DFT results

| formula | space group | case | method | remark | result | lab value |
|---|---|---|---|---|---|---|
| low cristobalite (silicon(IV) oxide) | - | - | DD-r2SCANH | - | theoretical widest band gap in the vicinity of the Fermi level 10.36 eV; theoretical E_gap (HOMO-LUMO) 10.36 eV | SiO2 (amorphous, fused silica): band gap = 9.0 eV (298 K) |
| NbCrN | P4/nmm | (101) surface, 11.1 Å film | HISS | doubtful: it includes the strain energy of another functional's geometry | surface energy 4.0 J/m² | - |
| Sn4PtS10 | P-3m1 | neutral Sn vacancy (site 2 of 2), 45-atom cell | r2SCAN+D3(BJ) | - | mean outward relaxation of the nearest neighbours around the defect -0.242 angstrom; maximum change in position of a host atom 1.931 angstrom | - |
| (100) WRh surface | Pmma, #51 | 11.0 Å thick film | LDA | - | density of states within about 0.2 eV of the Fermi energy 0.812 states/eV per atom | - |
| V2W3N5 | P-6m2, #187 | substitutional Nb impurity at the vanadium site (Nb_V), on 1 of 8 sublattice sites | PBEsol | doubtful: the cell may not be fully relaxed | density of states within about 0.4 eV of the Fermi energy 0.387 states/eV per atom | - |
| (110) Bi2Si2O7 surface | C2/m, #12 | 11.1 Å thick film | HSE06 | - | theoretical minimum direct band gap 4.058 eV | - |
| Mg14SiSb | P-6m2, #187 | neutral vacancy on the Mg sublattice (V_Mg) (next to 12 Mg), simulation box of 32 atoms | r2SCAN+rVV10 | - | density of states within about 0.4 eV of the Fermi energy 0.363 states/eV per atom | - |
| LiFeC2O6 | R-3, #148 | substitutional N impurity at the O site (N_O), on 1 of 24 sublattice sites | PBEsol+DMFT | not the ground state | long-time d-shell moment in the paramagnet (maximum over sites) 4.728 Bohr magnetons; maximum instantaneous local moment of a d shell 4.753 Bohr magnetons | - |